Calculated properties

formula  symmetry  case  method  remark  result
AgIn₃Sb₂Te₂  P4̄m2, no. 115  -  B3LYP  -  calculated widest gap near the Fermi level 0.388 eV; calculated gap between filled and empty levels 0.388 eV
Na₂YAgI₆  R3, no. 146  -  HSE06  -  calculated widest gap near the Fermi level 4.124 eV; calculated gap between filled and empty levels 4.124 eV
Ga2Al4As5Sb  Cm  S substituting for As (site 2 of 5), 1 in 15  HSE06  -  calculated widest gap near the Fermi level 1.594 eV; calculated gap between filled and empty levels 0.000 eV
cubic perovskite KUO₃  -  Ti substitutional on U (TiU), 1 out of 7  GGA-PBEsol  -  calculated widest gap near the Fermi level 2.292 eV; calculated gap between filled and empty levels 0.000 eV
CdIn₁₁Al₄Sb₁₆  I4̄, no. 82  -  MS1  -  calculated widest gap near the Fermi level 0.264 eV; calculated gap between filled and empty levels 0.000 eV
wolframite-type indium vanadate  -  Ga substitutional on vanadium (Ga(V)), 1 out of 4  GW (G0W0 from r2SCAN)  doubtful  calculated widest gap near the Fermi level 2.159 eV
CdVO₃  Pnma, no. 62  -  r2SCAN0  -  calculated widest gap near the Fermi level 4.077 eV; calculated gap between filled and empty levels 4.077 eV; largest spin moment on one atom 0.804 μB
BaH₂O₇Br₂  C2/c, no. 15  -  MVS  -  calculated widest gap near the Fermi level 5.069 eV; calculated gap between filled and empty levels 5.069 eV